Computed values

* initially bare amorphous InGaZnO<sub>4</sub> surface with O replaced by 2 F (0.9 per nm²), recoil ejection of InF from the surface, kick along the outward normal to the group InF as a whole with ligands that it shared with its neighbours, which has 3 In-O and 1 F-Ga bonds to the surface and whose In lies 1.10 Å below the highest atom, 1.16 nm² cell at 0 K, one trajectory after a recoil of 13.1 eV: r²SCAN molecular dynamics (remark: a learned potential made the glass) gain in potential energy (at 13.51 fs) 1.33 eV, gain in potential energy (at 24.61 fs) 2.78 eV, gain in potential energy (at 39.52 fs) 4.97 eV, gain in potential energy (at 55.83 fs) 6.52 eV, gain in potential energy (at 78.43 fs) 7.62 eV, gain in potential energy (at 102.43 fs) 8.69 eV
* intermediate that forms as the OH⁻ ion splits the Ge–Si bond of an aqueous GeH<sub>2</sub>(SiH<sub>3</sub>)-SiH<sub>3</sub> cluster used to model SiGe, 2 further explicit waters, etchant at 1 mol/L, direct path with no adduct; at this point: with the bond broken and a new group on the center: B3LYP-D4/C-PCM Ge-Si distance (bond to the leaving group) 4.051 Å, Ge-O distance (new bond) 1.837 Å, angle between the new bond and the bond to the leaving group 55 degrees